First-principles data

According to HSE, ZrTiGe2O8 in I-4 (+1.2% equibiaxial strain in (001)) (remark: doubtful) has an effective mass of electrons of 9.13 m0.
At the GGA-PBEsol level, In3Ga2P5 in I-4m2 shows an effective mass of electrons of 0.07 m0.